At the DFT (r2SCAN) level, a B substitutional on O (B_O) in ordered Hf₀.₅Zr₀.₅O₂ in P2₁ (ordered alloy, lattice site 2a, coordination shell Zr ×2, Hf ×1, O ×1 at avg. 2.21 Å) shows a local magnetic moment on the B atom in charge state +2, within its PAW sphere of 0.22 μB and a local magnetic moment on the B atom in charge state 0, within its PAW sphere of 0.26 μB.
According to DFT (r2SCAN), B at an interstitial site (Bᵢ) in sapphire (aluminum oxide) (remark: the spin is unsure; a lower state may be missing; this charge state isn't settled) has a local magnetic moment on the B atom in charge state -2, within its PAW sphere of 0.27 μB.
According to DFT (r2SCAN), B at an interstitial site (Bᵢ) in alpha-silicon nitride (remark: the spin is unsure; a lower state may be missing) has a local magnetic moment on the B atom in charge state -2, within its PAW sphere of 0.01 μB.
According to DFT (r2SCAN), B at an interstitial site (Bᵢ) in sellaite (magnesium fluoride) (remark: the spin is unsure; a lower state may be missing) has a local magnetic moment on the B atom in charge state 0, within its PAW sphere of 0.38 μB and a local magnetic moment on the B atom in charge state -1, within its PAW sphere of 0.70 μB.
According to DFT (r2SCAN), a B substitutional on O (B_O) in monoclinic zirconium dioxide in P2₁/c (Wyckoff 4e, neighbour shell 3 × Zr + 1 × O, d_avg = 2.21 Å) has a local magnetic moment on the B atom in charge state 0, within its PAW sphere of 0.24 μB.